Compound; System; Method; Remark; Distance from C to N (the 3 nearest N among the neighbors of C and of its starting site) [Å]; Distance from C to N (the 4th nearest N among the neighbors of C and of its starting site) [Å]
wurtzite InN; C incorporated on the In sublattice, charge state +1, C relaxed off-center; PBEsol; from a small supercell, whose images affect the defect strongly; 1.41; 3.03